Calculated properties

With r²SCAN, we obtain for Ni4Nb3P4S4 (R3m) a shear elastic modulus of 22 GPa and a Young's modulus (Y) of 57 GPa. With r²SCAN, we obtain for Sc15GdBa16O40 (P1) a shear elastic modulus of 46 GPa and a Young's modulus (Y) of 120 GPa. With r²SCAN, we obtain for OsTl2O5 (P63/m) a shear elastic modulus of 11 GPa and a Young's modulus (Y) of 29 GPa. With r²SCAN, we obtain for La2Co (I4/mcm) a shear elastic modulus of 17 GPa and a Young's modulus (Y) of 45 GPa.